According to DD-PBE0 on HSE06 geometries, a Bi_{In} center in bixbyite indium(III) oxide [Ia-3] (charge +1, spin 1/2, on the In site with 6 O at a mean 2.19 Å, about C2 symmetry, nucleus: In with 6 O at 2.13 to 2.22 Å, 3.89 Å from the atom with the most spin, mean of 2 alike) (remark: the isotropic part lacks core polarization) has an isotropic ¹¹⁵In hyperfine coupling a of 16.4 MHz and an axial ¹¹⁵In hyperfine coupling b (A∥ = a + 2b) of 1.25 MHz. According to r²SCAN on HSE06 geometries, a Na_{In} center in zinc-blende indium phosphide [F-43m] (charge -1, spin 1/2, about C3v symmetry, nucleus: In with 4 P at 2.50 to 2.58 Å, 5.17 Å from the atom with the most spin, mean of 6 alike) (remark: the isotropic part lacks core polarization; in a test radical the isotropic part was over 25% off the all-electron value) has an isotropic ¹¹⁵In hyperfine coupling a of -8.04 MHz and an axial ¹¹⁵In hyperfine coupling b (A∥ = a + 2b) of -0.27 MHz. At the PBEsol on HSE06 geometries level, In on Ga's site next to Mg on Ga's site in beta-Ga2O3 [C2/m] (charge 0, spin 1/2, on the Ga site with 6 O at a mean 2.00 Å and the Ga site with 6 O at a mean 2.00 Å, about C1 symmetry, nucleus: In with 6 O at 2.08 to 2.20 Å, part of the defect, 4.8 Å from the atom with the most spin) (remark: the isotropic part lacks core polarization) shows an isotropic ¹¹⁵In hyperfine coupling a of -13.0 MHz and an axial ¹¹⁵In hyperfine coupling b (A∥ = a + 2b) of 0.68 MHz. According to HSE, a nearest-neighbor N_{O}–N_{O} pair in IGZO [P2/m] (Ga and Zn ordered in rows, charge +1, spin 1/2, on the O site with 2 Ga and 2 Zn at a mean 1.99 Å and the O site with 2 Ga and 2 Zn at a mean 1.99 Å, about C2h symmetry, nucleus: In with 6 O at 2.17 to 2.22 Å, 5.34 Å from the atom with the most spin, mean of 4 alike) (remark: the isotropic part lacks core polarization) has an isotropic ¹¹⁵In hyperfine coupling a of 1.33 MHz and an axial ¹¹⁵In hyperfine coupling b (A∥ = a + 2b) of 0.19 MHz.